Simulation summary

As₂B₄PSb (R3m), (112̄0) face, thickness t = 3.4 Å / DFT (r2SCAN) / surface energy σ 1.0 J m-2